Simulation summary

formula & space group & system & functional & result \\
\hline
Y2Co3ZnGe4 & P-4m2 & neutral Zn-on-Y antisite, 30-atom cell & r2SCAN & density of electronic states g(E) within roughly 0.4 eV on either side of the Fermi level 0.547 states/eV per atom; DOS spin polarization near E$_F$ -10.22 %; total spin moment m$_s$ of the cell 4.403 μB; highest spin magnetic moment among all atomic sites 1.644 μB \\
famatinite-type Cu$_3$AsSe$_4$ & - & Pd$_\text{As}$ center, substituted fraction x = 1/4 & optB88-vdW & density of electronic states g(E) within roughly 0.4 eV on either side of the Fermi level 0.464 states/eV per atom \\
InGa2N2As & P3m1 & - & rMS-RPBEl & density of electronic states g(E) within roughly 0.4 eV on either side of the Fermi level 0.087 states/eV per atom \\
WB$_2$ & R$\bar{3}$m, No. 166 & Ti$_\text{W}$ center, with 12.5% titanium & PBEsol & density of electronic states g(E) within roughly 0.4 eV on either side of the Fermi level 0.265 states/eV per atom \\
Sr$_2$MgAu$_4$Ge$_3$ & C222, No. 21 & In$_\text{Ge}$ center (4-fold site), substituted fraction x = 1/9 & HSE06 & density of electronic states g(E) within roughly 0.4 eV on either side of the Fermi level 0.370 states/eV per atom \\
Heusler Co2MnGa & Fm-3m & Mg substituting for Co, 1 in 16 & PBEsol & density of electronic states g(E) within roughly 0.4 eV on either side of the Fermi level 0.698 states/eV per atom; DOS spin polarization near E$_F$ 50.19 %; total spin moment m$_s$ of the cell 32.09 μB; highest spin magnetic moment among all atomic sites 2.678 μB \\
ScHfZn2 & P4/mmm & neutral Sc-on-Zn antisite, 32-atom cell & PBEsol & density of electronic states g(E) within roughly 0.4 eV on either side of the Fermi level 0.910 states/eV per atom \\
CaMgCu & P2$_1$/c, No. 14 & Sn$_\text{Mg}$ center, substituted fraction x = 1/8 & HSE06 & density of electronic states g(E) within roughly 0.4 eV on either side of the Fermi level 0.437 states/eV per atom \\
Rh$_2$PtAl & I$\bar{4}$m2, No. 119 & V$_\text{Rh}^{0}$ center (site 2 of 2), periodic cell with 32 atoms & HSE06 & density of electronic states g(E) within roughly 0.4 eV on either side of the Fermi level 0.588 states/eV per atom \\
Sc3AlN2 & P63/mmc & - & r²SCAN+rVV10 & density of electronic states g(E) within roughly 0.4 eV on either side of the Fermi level 0.325 states/eV per atom \\
ordered MgIn$_{0.8}$Ga$_{0.2}$ & P4/mmm, No. 123 & - & LDA & density of electronic states g(E) within roughly 0.4 eV on either side of the Fermi level 0.375 states/eV per atom \\
NbRhAs$_2$ & Pnma, No. 62 & - & mBEEF & density of electronic states g(E) within roughly 0.4 eV on either side of the Fermi level 0.453 states/eV per atom \\
TiSn3S6Te2 & P3m1 & P substituting for S (site 3 of 6), 1 in 24 & OFR2 & density of electronic states g(E) within roughly 0.4 eV on either side of the Fermi level 0.232 states/eV per atom \\
IrRh$_2$CoO$_8$ & Cmmm, No. 65 & V$_\text{Rh}^{0}$ center, periodic cell with 24 atoms & r2SCAN & density of electronic states g(E) within roughly 0.4 eV on either side of the Fermi level 0.419 states/eV per atom; DOS spin polarization near E$_F$ -17.50 %; highest spin magnetic moment among all atomic sites 0.607 μB \\
HfCoPtIn & R3m, No. 160 & Ge$_\text{In}$ center, substituted fraction x = 1/8 & optPBE-vdW & density of electronic states g(E) within roughly 0.4 eV on either side of the Fermi level 0.518 states/eV per atom; DOS spin polarization near E$_F$ -0.28 %; total spin moment m$_s$ of the cell 0.162 μB; highest spin magnetic moment among all atomic sites 1.196 μB \\
Co7Ni2Cu & P3m1 & Ru substituting for Co (site 4 of 7), 14.3% Ru & r²SCAN+rVV10 & density of electronic states g(E) within roughly 0.4 eV on either side of the Fermi level 0.816 states/eV per atom; DOS spin polarization near E$_F$ -44.74 %; total spin moment m$_s$ of the cell 12.53 μB; highest spin magnetic moment among all atomic sites 1.951 μB \\